With DFT-LDA, we obtain for AlGa₂O₆Sc in No. 1 an effective mass of electrons of 0.35 m_0.
With LDA+U, we obtain for ordered BaZr₀.₅Ti₀.₅O₃ in No. 38 (uniaxial strain ∥ [100]: +1%) an effective mass of electrons of 0.69 m_0.
Calculations on rhombohedral AlBiO₃ (sheared by +3.6% between the [0001] and [1-100] axes) with GGA-PBE yield an effective mass of electrons of 0.40 m_0.
As measured, unstrained TiO2 (anatase, I41/amd) has an electron mass of 1 m_e (approximate). With GGA-PBE, we obtain for TiO2 in Fd-3m (+2.4% biaxial strain in the (001) plane, other dimensions held) an effective mass of electrons of 0.98 m_0.